## ordered Ba0.5Ca0.5ZnGe (space group P-3m1, no. 164)
PET-OMAD-S (machine-learned potential) results
ΔH_f: -0.53 eV atom⁻¹

## V2Se (space group P4/nmm, no. 129)
r²SCAN+D3(BJ) results
atomic volume: 15.5 Å³ per atom

## GaYMgGe2 (space group P3m1, no. 156)
MACE-MPA-0 (machine-learned potential) results
Hill shear modulus: 29.20 GPa
Young's modulus (Voigt–Reuss–Hill average): 74.37 GPa
elastic modulus C11: 96.35 GPa
elastic modulus C12: 30.04 GPa
elastic modulus C13: 36.51 GPa
elastic modulus C33: 93.02 GPa

## SiAsS (space group P-1, no. 2), -1.2% axial strain in the [100] direction
DD-r²SCANH results
theoretical minimum direct band gap: 2.948 eV

## wurtzite MgSe (space group P63mc), +2% biaxial strain in the (0001) plane, other dimensions held
r²SCAN+D3(BJ)-ATM results
softest optical mode frequency at q = 0 (negative if unstable): 63.45 1/cm
⟨ε_∞⟩: 4.233
directionally averaged long-wavelength refractive index: 2.058
n_e − n_o: 0.023
experiment: unstrained MgSe (phase not stated): refractive index = 2.42 (at 589 nm); unstrained MgSe (rock salt, Fm-3m): electronic permittivity = 5.9

## MgCaLi2Br6 (space group R3, no. 146)
PBEsol results
incompressibility: 28 GPa

## CdNa2SiS2Se2 (space group Fmm2, no. 42)
r2SCAN results
remark: doubtful
harmonic average of the effective mass of holes over crystal directions: 1.021 m_0

## ordered WNi3Mg0.5Zn1.5 (space group I4mm, no. 107)
MACE-MPA-0 (machine-learned potential) results
ΔH_f: -0.14 eV atom⁻¹